According to DD-RSH-CAM, a gold interstitial in ordered In$_{0.25}$Al$_{0.75}$P (P$\bar{4}$3m) (an ordered alloy) (remark: a lower state may be missing; this method missed its lab check on levels) has an E$_{ZPL}$ (hole capture, initial charge 0) of 1.87 eV, a structural relaxation energy after a defect of charge 0 captures a hole of 0.45 eV, an average phonon energy for hole capture in charge state 0 of 28 meV, a lower limit on the Huang–Rhys factor for hole capture by a center of charge 0 of 16.3, a classical NMP hole-capture barrier (initial charge state 0) of 1.11 eV and a vertical emission energy for radiative hole capture by the 0 state of 1.42 eV. According to HSE06, an antimony dopant on a carbon site in silicon carbodiimide nitride (Aea2) (remark: this method missed its lab check on levels) has a zero-phonon line for electron capture in charge state 0 of 3.82 eV, a d$_{FC}$ (electron capture, initial charge state 0) of 0.70 eV, an average phonon energy ⟨ħω⟩ for electron trapping at a defect of charge 0 of 93 meV, a Huang–Rhys factor (lower bound) for electron capture in the 0 charge state of 7.5, a configuration-coordinate crossing-point barrier for electron capture by the 0 charge state of 3.51 eV and a photoluminescence peak energy for radiative recombination of a conduction-band electron with the defect in charge state 0 of 3.12 eV. According to r²SCAN+rVV10 with HSE06 band edges, a platinum interstitial in ordered AlSb$_{0.75}$As$_{0.25}$ (P$\bar{4}$3m) (an ordered alloy) (remark: a lower state may be missing) has a zero-phonon line for electron capture in charge state +1 of 1.23 eV. According to HSE06, interstitial Mn in B4C (Cm) (remark: a lower state may be missing; this method missed its lab check on levels) has an E$_{ZPL}$ (hole capture, initial charge 0) of 1.97 eV, a structural relaxation energy after a defect of charge 0 captures a hole of 0.22 eV, an average phonon energy for hole capture in charge state 0 of 93 meV, a lower limit on the Huang–Rhys factor for hole capture by a center of charge 0 of 2.4, a classical NMP hole-capture barrier (initial charge state 0) of 3.50 eV and a vertical emission energy for radiative hole capture by the 0 state of 1.75 eV. At the HSE06 level, a vanadium dopant on a strontium site in cubic STO (remark: this method missed its lab check on levels) shows an E$_{ZPL}$ (hole capture, initial charge +1) of 1.81 eV, a structural relaxation energy after a defect of charge +1 captures a hole of 1.26 eV, an average phonon energy for hole capture in charge state +1 of 58 meV and a classical NMP hole-capture barrier (initial charge state +1) of 0.06 eV. At the DD-RSH-CAM level, a ruthenium dopant on an aluminum site in ordered In$_{0.5}$Al$_{0.5}$P (P$\bar{4}$m2) shows an E$_{ZPL}$ (hole capture, initial charge -1) of 1.32 eV, a structural relaxation energy after a defect of charge -1 captures a hole of 0.29 eV, an average phonon energy for hole capture in charge state -1 of 34 meV, a lower limit on the Huang–Rhys factor for hole capture by a center of charge -1 of 8.5, a classical NMP hole-capture barrier (initial charge state -1) of 0.92 eV and a vertical emission energy for radiative hole capture by the -1 state of 1.03 eV. According to HSE06, a bismuth dopant on a magnesium site in tetragonal magnesium fluoride has an E$_{ZPL}$ (hole capture, initial charge 0) of 6.90 eV, a structural relaxation energy after a defect of charge 0 captures a hole of 1.78 eV, an average phonon energy for hole capture in charge state 0 of 52 meV, a lower limit on the Huang–Rhys factor for hole capture by a center of charge 0 of 34.5, a classical NMP hole-capture barrier (initial charge state 0) of 3.67 eV and a vertical emission energy for radiative hole capture by the 0 state of 5.12 eV. At the DD-RSH-CAM level, a manganese interstitial in zircon-type ZrSiO$_{4}$ (remark: a lower state may be missing; this method missed its lab check on levels) shows a zero-phonon line for electron capture in charge state +3 of 5.56 eV, a d$_{FC}$ (electron capture, initial charge state +3) of 1.58 eV, an average phonon energy ⟨ħω⟩ for electron trapping at a defect of charge +3 of 83 meV, a Huang–Rhys factor (lower bound) for electron capture in the +3 charge state of 19.0, a configuration-coordinate crossing-point barrier for electron capture by the +3 charge state of 2.52 eV and a photoluminescence peak energy for radiative recombination of a conduction-band electron with the defect in charge state +3 of 3.99 eV. At the r²SCAN with HSE06 band edges level, a tantalum dopant on an indium site in ordered In$_{0.25}$Al$_{0.75}$As (P$\bar{4}$3m) (an ordered alloy) shows a zero-phonon line for electron capture in charge state +1 of 1.16 eV, a d$_{FC}$ (electron capture, initial charge state +1) of 0.12 eV and a FWHM at room temperature of the luminescence from electron capture by a centre of charge +1 of 0.18 eV. According to r²SCAN+rVV10 with HSE06 band edges, W on Bi's site in rhombohedral Bi2Te3 (R-3m) (remark: a charge may not be stable; this method missed its lab check on levels) has a zero-phonon line for electron capture in charge state +1 of 0.57 eV, a d$_{FC}$ (electron capture, initial charge state +1) of 0.09 eV and a FWHM at room temperature of the luminescence from electron capture by a centre of charge +1 of 0.16 eV. According to HSE06, Br on O's site in Dy2O3 (Ia-3) (remark: a lower state may be missing; this method missed its lab check on levels) has an E$_{ZPL}$ (hole capture, initial charge 0) of 4.74 eV, a structural relaxation energy after a defect of charge 0 captures a hole of 1.05 eV, an average phonon energy for hole capture in charge state 0 of 49 meV, a lower limit on the Huang–Rhys factor for hole capture by a center of charge 0 of 21.6, a classical NMP hole-capture barrier (initial charge state 0) of 3.21 eV and a vertical emission energy for radiative hole capture by the 0 state of 3.68 eV. At the r²SCAN+rVV10 with HSE06 band edges level, interstitial Ni in stibnite Sb2S3 (Pnma) (remark: a lower state may be missing) shows an E$_{ZPL}$ (hole capture, initial charge 0) of 0.94 eV, a structural relaxation energy after a defect of charge 0 captures a hole of 0.25 eV, an average phonon energy for hole capture in charge state 0 of 24 meV, a lower limit on the Huang–Rhys factor for hole capture by a center of charge 0 of 10.6, a classical NMP hole-capture barrier (initial charge state 0) of 0.46 eV and an emission FWHM at room temperature for hole capture in charge state 0 of 0.28 eV. At the DD-RSH-CAM level, a scandium dopant on a molybdenum site in α-molybdenum ditelluride (remark: this method missed its lab check on levels) shows a zero-phonon line for electron capture in charge state 0 of 0.75 eV, a d$_{FC}$ (electron capture, initial charge state 0) of 0.03 eV, a photoluminescence peak energy for radiative recombination of a conduction-band electron with the defect in charge state 0 of 0.71 eV and a FWHM at room temperature of the luminescence from electron capture by a centre of charge 0 of 0.10 eV. At the DD-RSH-CAM level, a potassium dopant on a beryllium site in wurtzite beryllia (P6$_{3}$mc) (remark: a lower state may be missing; this method missed its lab check on levels) shows a zero-phonon line for electron capture in charge state 0 of 8.51 eV, a d$_{FC}$ (electron capture, initial charge state 0) of 1.60 eV, an average phonon energy ⟨ħω⟩ for electron trapping at a defect of charge 0 of 102 meV, a Huang–Rhys factor (lower bound) for electron capture in the 0 charge state of 15.8, a configuration-coordinate crossing-point barrier for electron capture by the 0 charge state of 7.44 eV and a photoluminescence peak energy for radiative recombination of a conduction-band electron with the defect in charge state 0 of 6.91 eV. At the DD-RSH-CAM level, a barium dopant on a zinc site in ordered Mg$_{0.25}$Zn$_{0.75}$Se (P$\bar{4}$3m) (an ordered alloy) shows a zero-phonon line for electron capture in charge state +1 of 3.03 eV, a d$_{FC}$ (electron capture, initial charge state +1) of 0.31 eV, an average phonon energy ⟨ħω⟩ for electron trapping at a defect of charge +1 of 18 meV, a configuration-coordinate crossing-point barrier for electron capture by the +1 charge state of 6.07 eV, a photoluminescence peak energy for radiative recombination of a conduction-band electron with the defect in charge state +1 of 2.73 eV and a FWHM at room temperature of the luminescence from electron capture by a centre of charge +1 of 0.30 eV. At the DD-RSH-CAM level, a scandium dopant on a magnesium site in ordered Mg$_{0.125}$Zn$_{0.875}$Se (F$\bar{4}$3m) (an ordered alloy) (remark: this method missed its lab check on levels) shows an E$_{ZPL}$ (hole capture, initial charge 0) of 3.03 eV, a structural relaxation energy after a defect of charge 0 captures a hole of 0.30 eV, an average phonon energy for hole capture in charge state 0 of 26 meV, a lower limit on the Huang–Rhys factor for hole capture by a center of charge 0 of 11.3, a classical NMP hole-capture barrier (initial charge state 0) of 6.28 eV and a vertical emission energy for radiative hole capture by the 0 state of 2.73 eV.